DFT results

At the DFT-r2SCAN level, the (11-20) face of BiPSc2 (R-3m) (film 3.8 angstroms in thickness) shows an IP of 4.77 eV.

At the rev-vdW-DF2 level, a sheet of HfSSe3Zr (Cm) (3L) shows an IP of 5.83 eV.

According to vdW-DF2, the (11-20) face of BaBr6Ca2 (P-31m) (film 3.7 angstroms in thickness) has an IP of 6.96 eV.

According to DFT-PBEsol, the (001) face of GaO3Sc (C2/c) (film 7.9 angstroms in thickness) has an IP of 6.33 eV.